crystal; case; functional; remark; dipolar hyperfine constant T for ⁴⁷Ti (A∥ = a_iso + 2T) [MHz]
rutile titania; Tc_Ti, charge -1, spin 1, about D2h symmetry, nucleus: Ti with 6 O at 1.93 to 1.99 Å, 3.58 Å from the atom with the most spin, mean of 4 alike; PBEsol on HSE06 geometries; "hardly checked against measurements for such a metal; the orbital term is left out, and may be large"; -0.34